Calculated properties

With DFT (PBEsol), we obtain for C54 titanium disilicide (ε$_{biax}$ = +2% in the (010) plane, all other strains zero) a dimensionless electron–phonon coupling λ$_{el}$-ph of 0.290 and an electronic mean free path at room temperature of 10.92 nm.

Calculations on TiMo$_3$CN (Imm2) with r2SCAN meta-GGA yield a dimensionless electron–phonon coupling λ$_{el}$-ph of 0.583 and an electronic mean free path at room temperature of 3.640 nm.

With r2SCAN meta-GGA, we obtain for TaV$_2$MoP$_4$ (Pmm2) a dimensionless electron–phonon coupling λ$_{el}$-ph of 0.262 and an electronic mean free path at room temperature of 6.030 nm.

With r2SCAN meta-GGA, we obtain for Ir7Cu (Fm-3m) a dimensionless electron–phonon coupling λ$_{el}$-ph of 0.626 and an electronic mean free path at room temperature of 4.030 nm.

Calculations on Ir$_3$Mg (Cmmm) (using the Ir$_3$Zn cell parameters) with r2SCAN meta-GGA yield a dimensionless electron–phonon coupling λ$_{el}$-ph of 0.530 and an electronic mean free path at room temperature of 5.209 nm.

Calculations on Y2InAl (Amm2) (on the lattice of Y2InSn) with DFT (PBEsol) yield a dimensionless electron–phonon coupling λ$_{el}$-ph of 0.380 and an electronic mean free path at room temperature of 3.734 nm.

Calculations on RhCu$_2$ (Immm) with DFT (PBEsol) yield a dimensionless electron–phonon coupling λ$_{el}$-ph of 0.244 and an electronic mean free path at room temperature of 9.988 nm.

Calculations on CuP (Cmcm) (on the lattice of RuP) with DFT (PBEsol) (remark: doubtful) yield a dimensionless electron–phonon coupling λ$_{el}$-ph of 1.199.

With DFT (PBEsol), we obtain for Mo3W (Pm-3n) a dimensionless electron–phonon coupling λ$_{el}$-ph of 0.396 and an electronic mean free path at room temperature of 6.509 nm.

Calculations on RhPt$_3$ (Pm$\bar{3}$m) with DFT (PBEsol) yield a dimensionless electron–phonon coupling λ$_{el}$-ph of 0.482 and an electronic mean free path at room temperature of 5.181 nm.

Calculations on RuIr$_2$ (Cmcm) (using the RuCu$_2$ cell parameters) with r2SCAN meta-GGA yield a dimensionless electron–phonon coupling λ$_{el}$-ph of 0.430 and an electronic mean free path at room temperature of 8.317 nm.

With r2SCAN meta-GGA, we obtain for TaNiSi (C2/m) a dimensionless electron–phonon coupling λ$_{el}$-ph of 0.364 and an electronic mean free path at room temperature of 5.903 nm.